| Formula | Functional | O2 dissociation activation energy Ea [eV] | Dissociative ΔE_ads of O2 [eV] | Electron work function prior to the arrival of O2 [eV] |
|---|---|---|---|---|
| O2 on Zr(0001), with oxygen at 1/2 ML | BEEF-vdW (VASP, free layers: 2, k points: 12, layers: 4) | 0.00 | -10.52 | 4.37 |
| O2 on the (111) face of rhodium with 3/8 of a monolayer of O adatoms at sites neighboring the pair | r²SCAN (our DFT code) | 0.21 | -2.32 | 6.04 |
| O2 on Nb(110) precovered with 1/4 ML O | the mean of r²SCAN and BEEF-vdW | 0.00 | -9.37 | 4.54 |
| O2 on Ti(0001) precovered with 3/4 ML O | the mean of r²SCAN and BEEF-vdW | 0.00 | -9.38 | 4.86 |
| O2 on Mo(110) precovered with 3/4 ML O | the mean of r²SCAN and BEEF-vdW | 0.00 | -6.74 | 6.04 |
| O2 on Ru(0001) covered by a single atomic layer of Pt (no coadsorbates) | HSE06 (VASP) | 1.61 | -0.09 | 5.48 |
| O2 on a monolayer of Mo on W(110), with oxygen at 3/4 ML | HSE06 (VASP) | 0.16 | -6.29 | 6.22 |
| O2 on the Pt(111) surface strained by +2% with 1/4 monolayer of preadsorbed oxygen | BEEF-vdW (VASP, free layers: 2, k points: 12, layers: 6, spin orbit: False) | 0.40 | -1.12 | 6.11 |
| O2 on Os(0001) precovered with 1/4 ML O | BEEF-vdW (VASP, free layers: 2, k points: 12, layers: 4) | 0.00 | -3.80 | 5.58 |
| O2 on Ru(0001) precovered with 1/4 ML O | r²SCAN (VASP) | 0.00 | -4.32 | 5.14 |
| O2 on V(110) precovered with 1/4 ML O | the mean of r²SCAN and BEEF-vdW | 0.00 | -9.79 | 4.77 |
| O2 on Ir(111) covered by a single atomic layer of Pt (no coadsorbates) | r²SCAN (VASP) | 0.37 | -1.36 | 5.60 |
| O2 on Al(111), with oxygen at 3/8 ML, beside the pair | BEEF-vdW (Quantum ESPRESSO) | 0.00 | -9.91 | 4.34 |
| O2 on the nickel (111) surface at an oxygen coverage of 3/8 monolayer (oxygen placed away from the pair) | the mean of r²SCAN and BEEF-vdW | 0.00 | -1.70 | 6.41 |